First-principles data

Within r2SCAN, rock-salt AgBr in Fm-3m (at 1.5 GPa) is found to have a T$_m$ of 612.9 K. When AgBr (bromargyrite, Fm-3m) at ambient pressure is measured, the melting point is 430 °C.

Within PBE, a sheet of GeS is found to have an ionization potential of 5.12 eV.